Compound & Symmetry & Case & Theory & Remark & Activation energy for diffusion including vacancy formation in the osmium-rich limit [eV] & Activation energy for diffusion including vacancy formation in the aluminum-rich limit [eV] \\
\hline
cubic OsAl & Pm$\bar{3}$m, No. 221 & iridium diffusion by exchange with a vacancy, at an Os lattice site with a paired Os vacancy, rich limits bounded by the pure elements or by spontaneously forming vacancies, no competing compounds included & optB86b-vdW on r2SCAN geometries & the same calculation in r2SCAN missed its lab check; an upper bound; diffusion in real samples may be far faster & 4.18 & 3.45 \\